First-principles data

crystal, symmetry, system, theory, remark, ΔE_overall per atom removed [eV]
(011̄2) surface of α-AlF₃ at its hexacoordinate site, -, "reaction Al* + 3 F* + TMEDA(g) → Al vacancy + AlF3(TMEDA)(g) (TMEDA = tetramethylethylenediamine) at a top Al atom (originally bonded to 6 F), 1.92 nm^2 surface supercell", r²SCAN+rVV10, not checked against measurements, 3.45
HfF₄ (bulk), C2/c, etch reaction HfF4(s) + 3 H2O(g) → HfF(OH)3(g) + 3 HF(g), RPBE//r²SCAN+rVV10, only r2SCAN+rVV10 has a lab check's verdict, 2.20
SnF₄ (bulk), I4/mmm, etch reaction SnF4(s) + 4 H2O(g) → Sn(OH)4(g) + 4 HF(g), ωB97M-V//r²SCAN+rVV10, only r2SCAN+rVV10 has a lab check's verdict, 3.01
"fluorinated monoclinic ZrO2(-111), with 18.0 F per nm²", -, "reaction Zr* + 4 F* + 4 Sn(acac)2(g) → Zr vacancy + Zr(acac)4(g) + 4 SnF(acac)(g) at a top Zr atom (originally bonded to 6 F; already out on the surface, 6.4 Å from its lattice site), in a rebuilt form of the surface, 1.33 nm² cell", RPBE//r²SCAN+rVV10, "r2SCAN+rVV10 missed its lab check on which materials etch; the surface has many rebuilt forms, and lower ones may exist; the surface is metastable, as it has a lower form", 0.61
non-crystalline HfOF₂, -, "reaction Hf* + 4 F* + 4 Zn(C2H5)2(g) → Hf vacancy + Hf(C2H5)4(g) + 4 ZnF(C2H5)(g) at a top Hf atom (originally bonded to 6 F), 1.39 nm^2 surface supercell", r²SCAN+rVV10, this method missed its lab check on which materials etch; one site of one small amorphous model, 7.83
bare (0001) face of alpha-phase Al₂O₃, -, "reaction Al* + 3 HCl(g) + en(g) → Al vacancy holding 3 H + AlCl3(en)(g) (en = ethylenediamine) at a top Al atom (originally bonded to 3 O), 1.37 nm^2 surface supercell", r²SCAN+rVV10, not checked against measurements, -3.45
ScF3(100) at its sixfold site, -, "reaction Sc* + 3 F* + 2 SiBr4(g) → Sc vacancy + ScFBr2(g) + 2 SiFBr3(g) at a top Sc atom (originally bonded to 6 F), 1.62 nm² cell", r²SCAN+rVV10, this method missed its lab check on which materials etch; includes a rearrangement of the surface; the vacancy's form may be peculiar to r2SCAN+rVV10, 3.64